transition-state theory on PBEsol with r2SCAN+rVV10's prefactor predicts that the Ru monomer on a monolayer of Zn strained pseudomorphically to Cu(111) (remark: not checked against measurements; the adatom is metastable, as it's lower once it enters or rearranges the surface; functionals disagree on its spin; the added element's arrangement is assumed) has a surface-diffusion hop rate per path, lowest-barrier direction, 25 °C of 2.6e+06 s⁻¹, a surface-diffusion hop rate per path, lowest-barrier direction, 100 °C of 4.4e+07 s⁻¹, a surface-diffusion hop rate per path, lowest-barrier direction, 250 °C of 1.1e+09 s⁻¹ and a surface-diffusion hop rate per path, lowest-barrier direction, 400 °C of 6.5e+09 s⁻¹.